DFT results

| crystal | symmetry | system | functional | theoretical band gap [eV] |
|---|---|---|---|---|
| GeSb2Se2Te2 | R3m | isolated sheet, 2-layer slab | HSE03 | 0.00 |